| crystal | system | method | remark | energy of reactive adsorption from the gas phase, negative for exothermic adsorption [eV] |
|---|---|---|---|---|
| dicobalt hexacarbonyl tert-butylacetylene adsorbed on hydroxylated monoclinic ZrO2(-111), with 4.5 bridging OH per nm² | coverage 0.75 per nm², reacted: 1 of its O on 1 Zr, 1 of its Co on 1 O, rearranged, and in the adsorbate 1 Co-C bond opened and 1 C-C and 1 Co-C bonds formed, and in the surface 1 Zr-O bond opened | r²SCAN+rVV10 | not checked against measurements; other products may be lower | -1.50 |
| MoO2Cl2 adsorbed on bare wurtzite ZnO(10-10) | coverage 0.75 per nm², reacted: split into MoO2Cl (on O and Zn) and Cl (on Zn), 1 Mo-Cl bond opened | HSE06-D3//r²SCAN+rVV10 | not checked against measurements; other products may be lower | -3.35 |
| hexafluorobutadiene adsorbed on dried amorphous SiO2, with strained, exposed Si and 1.4 free OH per nm² | coverage 0.69 per nm², reacted: 1 of its C on 1 O, 1 of its C on 1 Si, inserted into a surface bond, and in the surface 1 Si-O bond opened | HSE06-D3//r²SCAN+rVV10 | the same calculation in r2SCAN+rVV10 missed its lab check; one small patch, and a learned potential made the glass; the surface is metastable, as it has a lower form; other products may be lower | -1.98 |
| HCl adsorbate on a hydroxylated Y$_{2}$O$_{3}$(111) surface (bixbyite structure) with a bridging OH coverage of 3.1 per nm² | coverage 0.52 per nm², reacted: split into Cl (on Y) and H (on O), 1 Cl-H bond opened | RPBE-D3//r²SCAN+rVV10 | not checked against measurements; other products may be lower | -2.49 |